Q: What does a fit to the RPA's screening (on r2SCAN's bands) give for the silver cadmium gallium telluride AgCdGaTe<sub>3</sub> (space group Cc, No. 9)?
A: The inverse range of the screening is 1.15 Å⁻¹.

Task: estimate the the Boltzmann equation for a metal (r2SCAN, scaled by Ziman's formula, with PBEsol's spin-orbit correction) result for the thallium copper sulfide TlCu<sub>4</sub>S<sub>3</sub> (space group P4/mmm, No. 123).
Answer: phonon-limited resistivity at 77 K by Ziman's formula in r2SCAN, with any correction for spin-orbit coupling 20.23 μΩ cm

Task: estimate the DFT-r2SCAN result for Cr3S4-type FeTi2S4 (space group C2/m).
Answer: spin polarisation of the current, negative for the minority spin -43 %

Q: What does r2SCAN+U give for Li3V(PO4)2 (space group C2/m)?
A: The largest atomic moment is 1.55 μB, the magnetisation is 0.00 T and the lead of parallel spins over the best other order is -2 meV per magnetic atom.